crystal & system & method & remark & segregation energy from its most stable site in bulk Ir (negative if bound) (most stable site) [eV] \\
\hline
Ag at the Σ11 (113)[1-10] symmetric tilt grain boundary in fcc Ir & 1.17 solute atoms per nm² & DFT-PBEsol & the same calculation in r2SCAN missed its lab check & -0.43 \\